Formula, Functional, Remark, Effective work function (EWF) [eV]
largely disordered Cu3Sc/amorphous Al2O3 gate stack, r2SCAN, a learned potential made the glass; this method failed its lab check, 3.332